DFT results

Within PBE+U, Cu2In2STe2Se [P1] (remark: doubtful: it includes the strain energy of another functional's geometry) is found to have a formation energy referenced to the C2 phases of Cu2In2SSe3 and Cu2In2STe3 of 3.258 meV/atom.